Simulation summary

| compound | symmetry | case | method | remark | ⁹¹Zr nuclear quadrupole coupling constant (NQCC) [MHz] |
|---|---|---|---|---|---|
| monoclinic ZrO2 | P21/c | C on O's site next to C on O's site, charge -1, spin 1/2, on the O site with 4 Zr at a mean 2.21 Å and the O site with 3 Zr at a mean 2.09 Å, about C1 symmetry, nucleus: Zr with 5 O at 2.04 to 2.51 Å and 2 C at 2.14 to 2.18 Å, 2.18 Å from the atom with the most spin | r2SCAN on HSE06 geometries | not checked against measurements; this charge is never the stable one | -59.7 |